Simulation summary

* Ag2CuHF6 (space group Pmn21, No. 31): r2SCAN meta-GGA minimum H–F interatomic distance 1.01 angstrom, minimum Cu–F interatomic distance 1.86 angstrom, minimum Ag–F interatomic distance 2.21 angstrom
* RaCrF6 (space group C2/m, No. 12): r2SCAN+U average Ra Bader charge 1.82 e, average Cr Bader charge 2.33 e, average F Bader charge -0.69 e
* Rb2LaNb2O7Cl (space group P4/mmm, No. 123): r2SCAN meta-GGA conduction-band effective mass 0.57 m0
* LiRh2Zn3 (space group Cmmm, No. 65): r2SCAN meta-GGA ΔHf -0.46 eV atom⁻¹
* Nb2RuAu (space group P4/mmm): r2SCAN meta-GGA Nb 4d PDOS at EF (states/eV/Nb atom) 1.16, Ru 4d PDOS at EF (states/eV/Ru atom) 0.64, Au 5d PDOS at EF (states/eV/Au atom) 0.15
* Ti2CrFeIr2Al2 (space group P-4m2, No. 115): r2SCAN meta-GGA average Ti Bader charge 1.43 e, average Cr Bader charge 0.27 e, average Fe Bader charge -0.55 e, average Ir Bader charge -3.12 e, average Al Bader charge 1.83 e
* NiPd6Al (space group Cmmm, No. 65): r2SCAN meta-GGA principal EFG component Vzz at the Ni site -2.65 ×10²¹ V/m², Ni quadrupolar asymmetry parameter ηQ 0.64, Ni NQCC (absolute value) 10.4 MHz, highest ν_NQR(Ni) 5.52 MHz, principal EFG component Vzz at the Al site 2.04 ×10²¹ V/m², Al quadrupolar asymmetry parameter ηQ 0.18
* NaEu(SeO4)2 (space group P-1, No. 2): r2SCAN meta-GGA μ_0M_s 0.42 T
* RbKBr2 (space group P4/mmm, No. 123): r2SCAN+rVV10 shifted to the HSE06 gap absorption threshold for vertical transitions at α = 1 μm⁻¹ 5.57 eV, computed E_onset − Eg 0.01 eV, absorption threshold for vertical transitions at α = 10 μm⁻¹ 6.34 eV, α_direct at λ = 589 nm 0.00 per μm, ideal solar cell efficiency η (thickness L = 0.5 μm, direct absorption) 0.0 %
* ZrTa2Ir9 (space group P4/mmm, No. 123): r2SCAN meta-GGA DOS at the Fermi level (SOC included) 0.43 per eV per atom, atomisation energy per atom including spin-orbit effects 7.28 eV atom⁻¹
* Li3SrP2 (space group C2/m, No. 12): r2SCAN meta-GGA P 3p orbital occupancy per atom 4.7, mean energy of the filled phosphorus 3p states measured from the valence band edge -2.23 eV
* NaGaSiO4 (space group P63): r2SCAN meta-GGA average volume per atom 12.9 Å³ per atom
* Tl2NiCo3F12 (space group C2/m): r2SCAN+U minimum Co–F interatomic distance 1.87 angstrom, minimum Ni–F interatomic distance 1.98 angstrom, minimum Tl–F interatomic distance 2.73 angstrom
* Y2TiPt3Si4 (space group P-4m2, No. 115): r2SCAN meta-GGA optical reflectivity R at 450 nm 46 %, optical reflectivity R at 550 nm 48 %, optical reflectivity R at 633 nm 54 %, optical reflectivity R at 650 nm 54 %
* Pa4AmO10 (space group R-3m, No. 166): r2SCAN meta-GGA average QTAIM atomic volume of Pa 15.9 Å³, average QTAIM atomic volume of Am 17.2 Å³, average QTAIM atomic volume of O 12.3 Å³
* W2NiIr (space group Pmmm): r2SCAN meta-GGA unscreened plasma frequency 5.53 eV, root mean square (RMS) electron velocity on the Fermi surface 5.18 ×10⁵ m/s, interconnect figure of merit ρλ 9.54 ×10⁻¹⁶ Ω m², smallest principal plasma frequency 4.97 eV, max. plasma freq. 6.50 eV, ρλ product along the best axis 7.30 ×10⁻¹⁶ Ω m²